When a 2D form of HfSe4Ti (space group C2/m) (2 layers thick) is calculated with DFT (LDA) (remark: doubtful), the DOS within ~0.2 eV of EF is 0.181 states/eV per atom.

When the (110) surface of TiVSi4 (space group F222) (4.1 Å film) is calculated with DFT-PBE, the DOS within ~0.2 eV of EF is 0.700 states/eV per atom.

We ran DFT-PBE on the (110) face of C2HfTa (space group P4/mmm) (film 9.1 angstroms in thickness) and found that its DOS within ~0.2 eV of EF is 0.224 states/eV per atom.

When CuIn2 (space group C2/m) is calculated with optB86b-vdW, the DOS within ~0.2 eV of EF is 0.335 states/eV per atom and the average vF is 10.64 10⁵ m/s.